Simulation summary

With r²SCAN+rVV10, we obtain for orthorhombic (NH4)2HgCl4·H2O (space group Pbam, #55) an occupation n_2p per N atom of 4.2, an occupied N 2p band center relative to the valence band maximum of -7.47 eV, an occupation n_1s per H atom of 0.4, an occupied H 1s band center relative to the valence band maximum of -7.48 eV, an occupation n_5d per Hg atom of 9.9 and an occupied Hg 5d band center relative to the valence band maximum of -5.14 eV.

Calculations on monoclinic Li3Mg2OsO6 (space group C2/m, #12) with r²SCAN yield an occupation n_5d per Os atom of 5.3, an occupied Os 5d band center relative to the valence band maximum of -4.44 eV, an occupation n_2p per O atom of 5.2 and an occupied O 2p band center relative to the valence band maximum of -3.53 eV.